DFT results

## orthorhombic K3SbS4
B3LYP results
remark: the highest of several in any direction
long-wavelength LO phonon frequency ωLO: 381 cm^-1

## cubic SrTiO3 in Pm-3m
r2SCAN+D4 results
remark: the highest of several
long-wavelength LO phonon frequency ωLO: 779 cm^-1

## CuCrO2 in R-3m
revPBE+D3 results
remark: the highest of several in any direction
long-wavelength LO phonon frequency ωLO: 723 cm^-1

## calcite-type FeBO3
DFT (r2SCAN) results
remark: the highest of several in any direction; with HSE06's ε∞
long-wavelength LO phonon frequency ωLO: 1388 cm^-1

## calomel (HgCl)
PBE+D3 results
remark: the highest of several in any direction
long-wavelength LO phonon frequency ωLO: 271 cm^-1

## Bi2MnTe4 in R-3m
DFT (PBE) results
remark: the highest of several in any direction
long-wavelength LO phonon frequency ωLO: 145 cm^-1

## anatase (TiO2)
DFT-LDA results
remark: the highest of several in any direction
long-wavelength LO phonon frequency ωLO: 864 cm^-1

## rutile ZnF2 in P42/mnm
DFT (r2SCAN) results
remark: the highest of several in any direction
long-wavelength LO phonon frequency ωLO: 506 cm^-1

## ferroelectric NaNO2
hybrid DFT (HSE06) results
remark: the highest of several in any direction
long-wavelength LO phonon frequency ωLO: 1475 cm^-1

## hexagonal CdSe
DFT-LDA results
remark: the highest of several in any direction
long-wavelength LO phonon frequency ωLO: 205 cm^-1
experiment: zone-centre LO phonon = 211 cm⁻¹ (bulk)

## K2NiF4-type Sr2TiO4
r2SCAN0 results
remark: the highest of several in any direction
long-wavelength LO phonon frequency ωLO: 751 cm^-1

## LaVO4 in P21/c
PBE+U results
remark: the highest of several in any direction
long-wavelength LO phonon frequency ωLO: 904 cm^-1

## rock-salt NbC in Fm-3m
r2SCAN+rVV10 results
remark: the same as its TO mode, since it is a metal in this method
long-wavelength LO phonon frequency ωLO: 519 cm^-1

## kyawthuite (BiSbO4)
r2SCANh results
remark: the highest of several in any direction
long-wavelength LO phonon frequency ωLO: 775 cm^-1

## wolframite-type MgWO4 in P2/c
B3LYP results
remark: the highest of several in any direction
long-wavelength LO phonon frequency ωLO: 921 cm^-1

## geikielite (MgTiO3) in R-3
r2SCANh results
remark: the highest of several in any direction
long-wavelength LO phonon frequency ωLO: 834 cm^-1

## CuFeS2 in I-42d
HSEsol results
remark: the highest of several in any direction
long-wavelength LO phonon frequency ωLO: 405 cm^-1

## LiV3O8 in P21/m
DFT (PBE) results
remark: the highest of several in any direction
long-wavelength LO phonon frequency ωLO: 1028 cm^-1

## perovskite KCoF3 in Pm-3m
DFT (r2SCAN) results
remark: the highest of several; with PBEsol+U's ε∞
long-wavelength LO phonon frequency ωLO: 518 cm^-1

## corundum-type Mg4Ta2O9 in P-3c1
HSEsol results
remark: the highest of several in any direction
long-wavelength LO phonon frequency ωLO: 830 cm^-1

## Cr2O3 in R-3c
DFT-LDA results
remark: the highest of several in any direction
long-wavelength LO phonon frequency ωLO: 691 cm^-1

## pyrochlore Nd2Zr2O7
DFT-LDA results
remark: the highest of several
long-wavelength LO phonon frequency ωLO: 672 cm^-1

## KPb2Cl5 in P21/c
B3LYP results
remark: the highest of several in any direction
long-wavelength LO phonon frequency ωLO: 222 cm^-1

## chalcopyrite ZnGeP2
PBE0 results
remark: the highest of several in any direction
long-wavelength LO phonon frequency ωLO: 415 cm^-1

## orthorhombic PdSe2
HSE06+D3 results
remark: the highest of several in any direction
long-wavelength LO phonon frequency ωLO: 273 cm^-1

## RbFeMo2O8 in P-3m1
r2SCAN+D4 results
remark: the highest of several in any direction; with HSE06's ε∞
long-wavelength LO phonon frequency ωLO: 971 cm^-1

## NdVO4 in I41/amd
RPBE results
remark: the highest of several in any direction
long-wavelength LO phonon frequency ωLO: 897 cm^-1

## scheelite-type BaMoO4 in I41/a
HSEsol results
remark: the highest of several in any direction
long-wavelength LO phonon frequency ωLO: 949 cm^-1

## rock-salt TiN in Fm-3m
r2SCAN+D3 results
remark: the same as its TO mode, since it is a metal in this method
long-wavelength LO phonon frequency ωLO: 537 cm^-1

## chalcopyrite CuGaS2
r2SCAN+rVV10 results
remark: the highest of several in any direction
long-wavelength LO phonon frequency ωLO: 395 cm^-1

## cubic KTaO3
HSEsol results
remark: the highest of several
long-wavelength LO phonon frequency ωLO: 827 cm^-1

## Ta3N5 in Cmcm
HSE06+D3 results
remark: the highest of several in any direction
long-wavelength LO phonon frequency ωLO: 1005 cm^-1